## Sr₅N₂SeS [Cm, monoclinic]
DFT-LDA results
remark: doubtful: it includes the strain energy of another functional's geometry
energy of mixing from Sr5N2S2 and Sr5N2Se2 in the C2/m structure: 2.272 meV/atom